Simulation summary

- amorphous InGaZnO₄ bearing 6.9 OH groups per square nanometer, O atom (bonded to H and C; donating an H bond to O) of intact adsorbed hexafluoroacetylacetone (enol), coverage = 0.86/nm2: PBEsol ΔSCF on r²SCAN+rVV10 geometries (remark: not checked against measurements; one small patch, and a learned potential made the glass; the surface is metastable, as it has a lower form; at best metastable, as a reacted form is lower; a bond of the surface opens) core-level O 1s binding-energy shift (relative to O bonded to H and C in gaseous Hhfac) -2.61 eV